Simulation summary

Crystal & Case & Theory & Remark & Standard Gibbs energy change at 25 °C [kJ/mol] \\
\hline
aqueous conversion of [Co(NCS)(H2O)5]⁺ (octahedral, quartet, ligand bound by 1 N) to [Co(NCS)(H2O)4]⁺ (trigonal bipyramidal, quartet, ligand bound by 1 N) & balanced by liquid water; ligand, in any protonation state: thiocyanate & LC-ωPBE-D3(BJ)/SMD//B3LYP-D4 with no outer waters & not checked against measurements & 12.1 \\